r2SCAN meta-GGA predicts that LiAgZn4Al2O8 [P21] has a net magnetization of 0.0 μB per atom.

r2SCAN meta-GGA gives Ti2SrBa2O7 [P4/nmm, tetragonal] a mean atomic volume of 14 Å^3/atom.

r2SCAN meta-GGA predicts that Cd10GdNaO8S4 [P1, triclinic] has a mean atomic volume of 17 Å^3/atom.

r2SCAN meta-GGA predicts that Hf2ScHgN2 [P-3m1, trigonal] has a mean atomic volume of 15 Å^3/atom.

HSE06 hybrid DFT predicts that CaLaCuGaO5 [Cm] has a theoretical lowest direct bandgap of 3.65 eV.

r2SCAN meta-GGA predicts that the (010) surface of Na3YBr6 [P21/c] has a surface formation energy of 0.2 J/m2.

r2SCAN meta-GGA predicts that GaMo4Ta [Cmmm, orthorhombic] has an E_f of -0.1 eV per atom.

r2SCAN meta-GGA predicts that Ga3Sc3ZnO10 [P2/m, monoclinic] has a Wulff-averaged surface energy of 0.78 J/m2, a fraction of the Wulff shape covered by the predominant {hkl} family of 59 %, a Wulff shape flatness of 2.57, an elongation of the equilibrium crystal habit of 1.02, a Wulff shape sphericity Ψ of 0.74 and an E_form (5 nm NP) of -2.720 eV per atom.